crystal	symmetry	method	result
ZnN₂F₂	C2/m, No. 12	r2SCAN+D3(BJ)	static permittivity 3.8
CuAlI4	I-4	LDA+U	mean electron mass 0.35 electron masses